DFT results

- Hf2TaC2 (hafnium tantalum carbide) (C2/c), (10-1) face: r²SCAN surface energy 2.10 J/m^2
- K2U7O22 (Pbam): r²SCAN volume expansion upon Li insertion -0.1 %, average Li intercalation voltage 2.78 V, average binding energy E_b of Li inserted into the lattice voids 2.78 eV, incorporated Li content x (atoms/f.u.) 1, energy of the Li-filled structure relative to competing phases 22 meV/atom
- OsSbTe (P21/c): r²SCAN+rVV10 elongation of the crystal's equilibrium form 1.02, equilibrium crystal shape (ECS) flatness 1.2, area fraction of the dominant facet family in the Wulff shape 27 %, area-averaged γ of the equilibrium crystal shape (ECS) 1.39 J/m^2, E_form (5 nm NP) 0.112 eV/atom, ECS sphericity 0.92
- Mg2RhZn3 (R-3m), (21-31) surface: r²SCAN surface energy 1.32 J/m^2
- kamiokite (Fe2Mo3O8): r²SCAN+U magnetic moment per atom 0.00 Bohr magnetons per atom
- Mg2AsN3 (Imm2): r²SCAN calculated E_g 1.64 eV
- Mn-Pt-Al compound MnPtAl (P63/mmc): r²SCAN largest site-resolved magnetic moment 3.96 Bohr magnetons, J_s 1.05 T, magnitude of the spin polarisation of the Fermi-level density of states 1 %, energy by which FM order is favored over the best competing order 5 meV per magnetic atom
- Nb16O80TeV15 (Cm): PBEsol mass density 3.29 g/cc, E_compound − E_competing phases 14 meV/atom